According to r2SCAN (VASP, unrelaxed, k points: 2), P in a void of the film (site 1, with 1 Ti, 2 Ge and 4 Si as neighbours) at a contact of amorphous Ti0.50(Si,Ge)0.50 on Si0.5Ge0.5, sample 14 has a segregation energy from the bulk of 2.48 eV and a shift of the electron barrier of 0.057 eV.